The (010) surface of GeSi2N4 in P21/m (7.4 Å film) was studied in r²SCAN (remark: doubtful: it includes the strain energy of another functional's geometry), where its surface energy equals 2.8 J/m².